Calculated properties

Al₂B₂PSb₂As [Cm, No. 8] by PET-MAD-S 1.6 (machine-learned potential) → alloy formation enthalpy from the Cm parent compounds Al₂B₂PAs₃ and Al₂B₂PSb₃ 74.68 meV/atom